Calculated properties

Q: What does r²SCAN+rVV10 give for the reaction Si-O + H2O → Si-OH + H-O of one molecule with one Si-O bond in glassy phosphosilicate network of composition Si₃₂P₄O₇₄ with 0.125 P atoms per Si (one typical scissile bond of 1.62 Å in the bare host, first coordination shell of the Si to be attacked: 4 O, of the leaving O: 2 Si subtending 137°) (remark: the glass is a bond-switching model)?
A: The Bader atomic charge Q of the attacked silicon centre is 3.26 e and the Bader charge of the leaving oxygen is -1.63 e.

Task: estimate the optB88-vdW//rev-vdW-DF2 result for CH₂N on Co(0001) (remark: the same calculation in rev-vdW-DF2 missed its lab check).
Answer: formation energy w.r.t. CH₄(g) + NH₃(g) + H₂(g) 0.95 eV

Task: estimate the HSE06 result for Ta substituting for Ti (Ta_{Ti}) in rutile (TiO₂) (chemical potentials referenced to the elemental phases) (remark: a hybrid suits this metal reservoir poorly; not checked against measurements).
Answer: E_form (EF at midgap) -0.67 eV, favored charge state for the Fermi level at the gap center 1 e, formation energy at the VBM for charge state +1 -2.38 eV and formation energy at the VBM for charge state 0 0.80 eV

Q: What does r²SCAN give for β-Ga2O3 (C2/m) with Zr on 2.5% of the Ga sites (9.5×10²⁰ cm⁻³) (periodic array of neutral dopants, site beside 6 O, at the undoped r2SCAN lattice, no spin-orbit coupling) (remark: not checked against measurements)?
A: The electron Fermi energy (EF − Ec) from the unperturbed host band structure at the same carrier concentration is 1.043 eV and the rigid-band density of states at the Fermi level of the undoped host at the same electron concentration is 1.7e+21 per eV per cm³.

Task: estimate the r²SCAN+rVV10 result for the reaction O-H* + Ru(EtCp)2 → O-Ru(EtCp)* + EtCpH (first ligand exchange) on monoclinic HfO₂(1̄11) ALD starting surface with 2.3 terminal hydroxyls and 2.3 bridging hydroxyls (OH) per nm² (cell cross-section 1.31 nm² parallel to the surface) (remark: the reference surface relaxed to a lower form).
Answer: R(H-C) in the transition-state geometry, new bond 1.11 angstrom, R(Ru-O) in the transition-state geometry, new bond 2.98 angstrom, d(O–H) at the TS (bond cleaved) 2.01 angstrom, length of the shortest of 5 scissile Ru–C bonds in the TS geometry 2.17 angstrom, TS bond length r(Ru–C), longest of 5 bonds broken in the reaction 2.47 angstrom and lower bound on the imaginary frequency of the transition state 37 1/cm

Q: What does PBEsol ΔSCF on r²SCAN+rVV10 geometries give for a surface Zr atom (bonded to 5 O; 0.9 Å below the surface's top heavy atom; one of 4 alike) of clean monoclinic ZrO₂(001) slab (remark: its lab check passed, but had no case like this; the surface is metastable, as it has a lower form; its calibration, in a metal, may not carry over; less sure for a transition metal in a compound)?
A: The Zr 3d5/2 photoelectron peak position on a vacuum-referenced binding-energy scale calibrated with one experimental line is 186.89 eV.

Task: estimate the r²SCAN result for the exchange of a solute Re atom with a neighboring Nb vacancy in Nb (Im3̄m) (d = 2.86 Å, Δ(x, y, z) = (0.5, 0.5, 0.5) in fractional coordinates) (remark: not checked against measurements).
Answer: migration energy Em 1.48 eV

Q: What does r²SCAN give for the coincidence interface of Cu(111) with C-terminated 3C-SiC(-1-1-1) (commensurate 13:9 interface supercell, rotated 13.9°, SiC strained -1.4%/-1.4%) (remark: this method missed its lab check; an idealized interface)?
A: The work of adhesion is 3.07 J/m².

Task: estimate the r²SCAN-D4//ωB97X-D3(BJ) result for gaseous MoCp2F (name: bis(cyclopentadienyl)fluoromolybdenum) (remark: not checked against measurements).
Answer: vertical ionization energy 6.13 eV, ionization energy (adiabatic) 6.08 eV, vertical electron affinity 0.36 eV, electron affinity (adiabatic) 0.78 eV and vertical electron detachment energy of the anion 1.04 eV

Q: What does r²SCAN+rVV10 give for one Ca atom on free-standing pristine monolayer 1T-HfSe2 (at the transition state for passing through)?
A: The absolute out-of-plane displacement from the sheet mid-plane is 0.00 angstrom, the QTAIM charge of Ca is 1.34 e, the nearest-neighbor Ca–Se distance is 2.80 angstrom, the nearest-neighbor Ca–Hf distance is 2.85 angstrom and the deformation energy of the sheet is 4.22 eV.

Q: What does B2GP-PLYP-D3(BJ)//ωB97X-D3(BJ) give for gaseous BH3(PMe3) (name: trihydrido(trimethylphosphine)boron) (remark: not checked against measurements)?
A: The vertical ionization energy is 9.94 eV and the ionization energy (adiabatic) is 8.67 eV.

Task: estimate the spin-polarized r²SCAN+rVV10 on geometries relaxed without spin result for a (001)-oriented SrRuO₃/P4mm-BaTiO₃/SrRuO₃ heterostructure with RuO₂-terminated electrodes under short-circuit boundary conditions (tFE = 25 cation layers, BaO-terminated, cubic perovskite SrRuO₃ strained to the FE lattice, sharp interfaces, single domain) (remark: the same calculation in r2SCAN+rVV10 missed its lab check; sensitive to spin; a band edge is near the Fermi level in r2SCAN+rVV10, so carriers may spill into the film; includes any change in the interface's bonding).
Answer: electron barrier with polarization pointing away from the electrode minus that with it pointing toward the electrode 0.85 eV

Task: estimate the scalar-relativistic r²SCAN result for the Sn + W system (two neutral atoms in free space) (lowest electronic state found, relative to the separated-atom limit) (remark: not checked against measurements).
Answer: interaction energy ΔE_int at 0.4 Å 8157.7 eV, interaction energy ΔE_int at 0.45 Å 5627.9 eV, interaction energy ΔE_int at 0.5 Å 4002.4 eV, interaction energy ΔE_int at 0.6 Å 2178.9 eV, interaction energy ΔE_int at 0.7 Å 1247.1 eV and interaction energy ΔE_int at 0.8 Å 732.3 eV

Q: What does PBEsol give for the Σ7 (0001) twist grain boundary in hcp Zr (remark: the same calculation in r2SCAN missed its lab check)?
A: The interfacial energy of the grain boundary is 0.289 J/m².

Q: What does r²SCAN+rVV10 give for tetragonal (P42/nmc) ZrO2 with Er on 6.25% of the cation sites and compensating vacancies on 1.56% of the O sites (clamped to the polar phase's (001) plane at -2% biaxial strain, in its own lowest orientation, one quasi-random Zr30Er2O63 cell) (remark: not checked against measurements)?
A: The shortest pseudocubic lattice parameter is 4.974 angstrom, the middle pseudocubic lattice parameter is 5.137 angstrom and the longest pseudocubic lattice constant is 5.173 angstrom.

Q: What does r²SCAN+rVV10 give for the reaction Ge2H6(g) → GeH3* + GeH3* (dissociative adsorption) at the two atoms of one dimer (bare Si and bare Si) on otherwise H-covered Si0.25Ge0.75(001)-2×1 (2.51 nm² cell) (remark: one random arrangement of the alloy; other bonds change too; the product isn't quite the equation's)?
A: The zero-point correction to ΔE_rxn, from the separated reactants to the product is -0.02 eV.